Simulation summary

[DFT-r2SCAN] Mg3O5Ta in P2/c: volume = 10.5 Å³ per atom
[DFT-r2SCAN] Ge3Nb in F222: magnetic moment = 0.00 μB per atom
[DFT-r2SCAN] F6Ni6O6Te in R-3: formation energy = -1.63 eV per atom
[DFT-r2SCAN] Hf3O20Th7 in P1: magnetic moment = 0.00 μB per atom
[r²SCAN+rVV10] Rh3Te4 in R-3, no spin: calculated band gap = 0.00 eV; vs experiment: Rh3Te4 (Cr3S4 type, C2/m): band gap = 0 eV (metallic, no gap)
[r²SCAN+DMFT at 600 K with a fixed double counting] Mn4ScTi in R3m, double counting: fixed, bands: r2scan, kelvin: 600: magnetic ions' share of the states at the poorer edge of the gap by DMFT, taken as 0 if there is no gap or a wide band sets it = 0.00 %
[r²SCAN+rVV10] O4SiSn2 in P2: density = 5.16 g/cm³, energy above competing phases = 48 meV/atom, cohesive energy = 5.40 eV/atom
[DFT-r2SCAN] GeMnTe3 in R-3: shear modulus = 10 GPa, Young's modulus = 27 GPa
[DFT-r2SCAN] Mo6Se8Ti in P-1: magnetic moment = 0.00 μB per atom
[the RPA on the bulk modulus (on r²SCAN's orbitals)] BCPa in Cmcm: bulk modulus by the RPA = 252 GPa
[DFT-HSE06] CsPbVSe4 in P-1: calculated band gap = 2.12 eV
[PBEsol+DMFT at 600 K with a fixed double counting, paramagnetic] TmFePd6 in P4/mmm (remark: 4f levels left out): paramagnet's gap by DMFT = 0.0 eV